Calculated properties

[DFT-LDA] Cs2Pb2Cl3IBr2 (space group Pmm2) (remark: doubtful: the cell and its end members may not have kept one structure): energy of mixing ΔE_mix (reference states: Cs2Pb2Cl3Br3 and Cs2Pb2Cl3I3, both in space group Pmmm) = 2.758 meV/atom